DFT results

Within DFT-r2SCAN, CaPdTeO6 (space group P-31c) (at 600 K) is found to have a median heat-carrier speed in the most thermally conductive direction of 2.6 km s⁻¹ and a median τ of heat-carrying phonons along the κ_max direction of 5.4 ps.

tetragonal RbYS4 (space group P4/nbm, No. 125) (for T = 300 K) was studied in DFT-r2SCAN, where its median heat-carrier speed in the most thermally conductive direction equals 1.9 km s⁻¹ and its median τ of heat-carrying phonons along the κ_max direction equals 5.3 ps.

orthorhombic LaI3 (space group Cmcm, No. 63) (for T = 300 K) was studied in r²SCAN+rVV10, where its median heat-carrier speed in the most thermally conductive direction equals 1.2 km s⁻¹ and its median τ of heat-carrying phonons along the κ_max direction equals 9.5 ps.

Within r²SCAN+rVV10, Mo2Se3S (space group P3m1) (at 300 K) is found to have a median heat-carrier speed in the least thermally conductive direction of 1.5 km s⁻¹ and a median lifetime of heat-carrying phonons along the direction of lowest thermal conductivity of 88 ps.